Task: estimate the PBEsol on r2SCAN+rVV10 geometries result for a free-standing (100) film of 6 cation layers cut from antipolar orthorhombic (Pbca) Hf0.5Zr0.5O2 (indexed on a 10.0 × 5.2 × 5.1 Å cell, Hf and Zr in alternate planes, with 2 HF taken up on each face per 27 Å² cell) (remark: not checked against measurements; sensitive to the arrangement of H).
Answer: abs. face-to-face vacuum-level offset 0.00 eV